DFT results

compound & symmetry & theory & result \\
\hline
monoclinic Ag₂Zn₃Ga₃ & C2/m & r²SCAN & Ag 4d projected DOS at the Fermi level (states/eV per Ag atom) 0.051; Zn 3d projected DOS at the Fermi level (states/eV per Zn atom) 0.007; Ga 4s projected DOS at the Fermi level (states/eV per Ga atom) 0.082; Ga 4p projected DOS at the Fermi level (states/eV per Ga atom) 0.30 \\
monoclinic LaMg₃Ir & P2₁/m & r²SCAN & La 5d projected DOS at the Fermi level (states/eV per La atom) 0.74; La 4f projected DOS at the Fermi level (states/eV per La atom) 0.089; Ir 5d projected DOS at the Fermi level (states/eV per Ir atom) 0.35 \\